Ba4Zr3SnO12 [P4/mmm], -1% biaxial strain in the (001) plane by r2SCAN → energy relative to the unstrained structure 3.280 meV/atom, mean biaxial stress (tension positive) -3.661 GPa